Calculated properties

1. Al (Fm-3m), randomly placed Zr atoms on Al sites, 5.8 per 100 lattice sites: r2SCAN on PBEsol geometries approximate relative contribution of aluminum to the PDOS at E$_F$ 69 %, approximate relative contribution of zirconium to the PDOS at E$_F$ 31 %
2. β-Si$_3$N$_4$ (No. 176), Ti-C pair (Ti$_{Si}$–C$_{Si}$), charge 0, atom: C with 4 N at 1.47 to 1.55 Å, part of the defect: r²SCAN ground-state Bader charge of C 1.25 e
3. decomposition of surface-bound SiIN(CH$_3$)$_2$ to surface-bound N(CH$_3$)$_2$ and SiI on silicon-terminated Mo$_5$Si$_3$(110): rev-vdW-DF2 (remark: this method missed its lab check) transition-state energy relative to the adsorbed reactant 0.90 eV
4. α-cristobalite SiO2(101) with 4.9 single silanols per nm², band of the Mo-O stretch of O bonded to Mo (one mode per cell) at the reacting site before the step O-MoOCl3* + H2O → O-MoOCl2(OH)* + HCl (earlier: MoOCl4 binds at O-H and loses Cl as HCl), 1.6 nm² cell: r2SCAN+rVV10 (remark: not checked against measurements) IR intensity per cell from the dynamic dipole normal to the surface 11 km/mol
5. Al(C$_2$H$_5$)Cl$_2$ on Al-terminated Ni$_2$Al$_3$(10$\bar{1}$1): optB88-vdW//rev-vdW-DF2 (remark: the same calculation in rev-vdW-DF2 missed its lab check on binding energies) harmonic Gibbs free energy of adsorption at 10 Pa and 200 °C -1.15 eV, harmonic Gibbs free energy of adsorption at 10 Pa and 300 °C -0.88 eV, harmonic Gibbs free energy of adsorption at 10 Pa and 400 °C -0.61 eV
6. rhombohedral LaAlO$_3$, vacancy-Si pair (v$_{O}$–Si$_{Al}$), in its lowest form at each charge: DD-r2SCAN (remark: rough, as the host's stress is far from linear; the pair may not be bound; not checked against measurements) lowest principal value of the force dipole tensor at defect charge q = +3, Fermi level at the top of the valence band (positive when it dilates the crystal) -3.8 eV, intermediate principal value of the force dipole tensor (elastic dipole, positive for dilation of the crystal) in the +3 charge state, E$_F$ at the valence band top -2.0 eV, largest elastic dipole eigenvalue at charge +3, Fermi energy at the valence-band maximum (positive if the lattice expands) 1.0 eV
7. rutile SnO$_2$, Sb-In pair (Sb$_{Sn}$–In$_{Sn}$), charge +1, spin 1/2, about Cs symmetry, nucleus: Sb with 6 O at 1.96 to 2.01 Å, part of the defect, 5.08 Å from the atom with the most spin: HSE ¹²¹Sb NQCC 68.3 MHz, electric field gradient asymmetry parameter 0.48, Voronoi atomic spin population ρ 0.000 electrons
8. SiH$_2$Cl$_2$* → SiHCl$_2$* + H* on W-precovered, Si-terminated tetragonal WSi$_2$(112) (18.5 W/nm²), 1.24 nm² cell: optB88-vdW//rev-vdW-DF2 (remark: the same calculation in rev-vdW-DF2 missed its lab check on clean surfaces' barriers; the layer is metastable; only an estimate, as no saddle converged; a reactant or product has no intact minimum; further bonds break past the saddle) transition-state energy relative to the gas-phase reactant -3.64 eV
9. clean Rh(100) surface after uptake of 10.5 N atoms/nm², 1.15 nm² cell: r2SCAN+rVV10 (remark: a rebuilt layer, which a real surface needn't reach; from a provisional projection; its electronic state is in doubt; r2SCAN+rVV10's magnetism here may be an artefact) mean N-Rh ICOHP for added nitrogen bonded to 3 Rh -5.09 eV, mean N-Rh bond order (ICOBI) for added N bonded to 3 Rh 0.77
10. Nb on N's site in free-standing monolayer h-BN: rev-vdW-DF2 (remark: the same atoms are lower as another defect; such values missed their lab check) charge-state transition level (0/+) referenced to the VBM 0.97 eV, absolute (+1/0) transition level (vacuum level = 0) -5.00 eV, charge-state transition level (-/0) referenced to the VBM 3.33 eV, absolute (0/-1) transition level (vacuum level = 0) -2.65 eV
11. InN (10$\bar{1}$0) surface, otherwise clean, reaction CH3* + H* → CH4(g) (recombinative desorption) at two top atoms that face each other across a trough (In-CH3 and N-H), 1.61 nm² cell: RPBE//r2SCAN+rVV10 (remark: not checked against measurements) overall reaction energy, products separated 0.74 eV, reaction energy to the adsorbed products, before desorption 0.83 eV, desorption energy E$_{des}$ (gaseous product) -0.09 eV
12. monoclinic HfO$_2$ (No. 14), Zr-F pair (Zr$_{Hf}$–F$_{O}$), charge +1, on the O site with 3 Hf at 2.04 to 2.14 Å: r²SCAN Bader charge on a single O atom at 4.1 Å from the defect centre -1.34 e, Bader charge on a single O atom at 4.7 Å from the defect centre -1.35 e, Bader charge on a single O atom at 4.8 Å from the defect centre -1.34 e
13. N diffusion toward the bulk at the Ru(10$\bar{1}$0) surface, the most weakly bound atom of an adsorbed layer of 10.1 N atoms/nm² (7 per cell), with the others left on the surface, from its most stable site on the surface to that up to 2.15 Å deep: rev-vdW-DF2 + harmonic transition-state theory (remark: not checked against measurements; metastable, as a structure with two adatoms bonded lies lower; the saddle leads to a state with another adatom moved) common logarithm of the first-order rate constant (s⁻¹) at 200 °C 3.6, common logarithm of the first-order rate constant (s⁻¹) at 300 °C 5.2, common logarithm of the first-order rate constant (s⁻¹) at 400 °C 6.4
14. gas-phase dissociative ionization e⁻ + AsH(OiPr)2 → AsH(OiPr) + OiPr⁺ (rearranged) + 2 e⁻: ωB97M-V//ωB97X-D3(BJ) (remark: not checked against measurements) thermodynamic threshold (T = 0 K) 8.70 eV
15. reaction Ir(acac)3* → Ir(CH$_3$C(O)CC(CH$_3$)O)(acac)2* + H* on Ir(111) predosed with 23.0 B per nm², 1.61 nm² cell, acac: acetylacetonate: harmonic transition-state theory on r2SCAN+rVV10//rev-vdW-DF2 (remark: the same calculation in rev-vdW-DF2 missed its lab check on clean surfaces' barriers; the layer has a lower arrangement that the search missed; the barrier may be too high, as the path starts above the reactants' lowest state; the search may have missed a lower arrangement of the layer; may be too fast, as any rise to the separated fragments isn't counted) log10 of the forward rate constant in s⁻¹ at 200 °C -3.5, log10 of the forward rate constant in s⁻¹ at 300 °C -0.8, log10 of the forward rate constant in s⁻¹ at 400 °C 1.1, log10 of the reactive sticking coefficient at 300 °C -1.9
16. reaction AlH$_3$Cl(a) + Cu(a) → AlH$_2$Cl(a) + CuH(a) on Al/Cu-terminated (001) η2-CuAl (axis setting b < c < a): r2SCAN+rVV10//rev-vdW-DF2 (remark: the same calculation in rev-vdW-DF2 missed its lab check; no saddle was found on the path) ΔE$_{max}$ of the proposed path vs. separately adsorbed reactants 0.30 eV
17. (10$\bar{1}$4) surface of MgCl$_2$, ligand transfer Cl* + Zn(C2H5)2 → C2H5* + ZnCl(C2H5), which hands C2H5 to a top Mg atom (originally bonded to 5 Cl), 1.56 nm² cell: r2SCAN+rVV10 (remark: not checked against measurements) pre-reaction adsorption energy, negative for a bound state -0.74 eV, E(adsorbed products) − E(separated reactants) 0.54 eV, reaction energy from the separated reactants to the separated products, in the surface's lowest form found 1.05 eV
18. monoclinic Ga$_2$O$_3$, S-N pair (S$_{O}$–N$_{O}$), charge +3, on the O site with 3 Ga at 1.84 to 1.94 Å: r²SCAN Bader charge on a single O atom at 2.0 Å from the defect centre -1.22 e, Ga Bader charge (mean of 2 atoms, 2.5 Å from defect centre) 1.83 e, Bader charge on a single Ga atom at 2.6 Å from the defect centre 1.92 e, Bader charge on a single O atom at 2.7 Å from the defect centre -1.30 e, Bader charge on a single Ga atom at 2.8 Å from the defect centre 1.98 e, Bader charge on a single Ga atom at 3.2 Å from the defect centre 1.91 e
19. As vacancy near the interface of pseudomorphic In$_{0.5}$Al$_{0.5}$As on In$_{0.5}$Ga$_{0.5}$As(001), 2.2 Å into the In0.5Al0.5As from interface 1, at a site bonded to 2 Al + 2 In: TASK (remark: one site in one model; includes a wider rearrangement of the stack; the same calculation in HSE06 missed its lab check) effective electron correlation energy, U_eff, of the defect in charge state -1 0.83 eV
20. sapphire (Al$_2$O$_3$), La-Ga pair (La$_{Al}$–Ga$_{Al}$), charge -1, spin 1/2, about C1 symmetry, nucleus: O with 3 Al at 1.84 to 1.97 Å, 2.28 Å from the atom with the most spin: HSE (remark: this charge is never the stable one) l = 1 component of the spin population in the atom's PAW sphere 0.022 electrons
21. zinc-blende SiGe (F-43m), Ir on Si's site, an ordered alloy, charge 0, spin 1/2, about C3v symmetry, nucleus: Si with 4 Ge at 2.40 Å, 6.9 Å from the atom with the most spin, mean of 3 alike: HSE (remark: the isotropic part lacks core polarization) ²⁹Si a$_{iso}$ -2.70 MHz, anisotropic ²⁹Si hyperfine constant b (A∥ = a + 2b) -0.45 MHz
22. Bi3SbTe6 (R-3m), N on Te's site, an ordered alloy, on the 6c site with 3 Bi neighbours at a mean 3.07 Å, in the growth that favours it most, with chemical potentials relative to the elements of -1.03 eV for N and -0.22 eV for Te: r2SCAN+rVV10 with HSE06 band edges (remark: a lower state may be missing; not checked against measurements) formation energy E$_f$ of the defect with charge -1 for a Fermi level at the top of the valence band 3.69 eV, formation energy with the Fermi level at midgap 3.34 eV
23. pristine Co(0001), ordered monolayer of the alkyne C8H6 (R-C≡CH → RCC* + ½ H2, R = phenyl), 3.81 molecules per nm², 2 per cell: rev-vdW-DF2 mean molecule–substrate bond count 6 per molecule, average C–Co bond length (molecule–surface) 2.00 Å
24. adsorbed Al(C$_2$H$_5$)$_3$Cl on θ-CuAl$_2$(101) with mixed Al/Cu termination: rev-vdW-DF2 net QTAIM charge on the adsorbate -0.88 e, ΔWF on adsorption, 1.41 nm² per adsorbate 0.14 eV, highest-frequency harmonic mode of the adsorbate 2995 cm^-1